DFT results

| formula | theory | density [g/cm³] | energy above competing phases [meV/atom] | cohesive energy [eV/atom] |
|---|---|---|---|---|
| B20 RuGe | r²SCAN | 10.08 | 8 | 5.34 |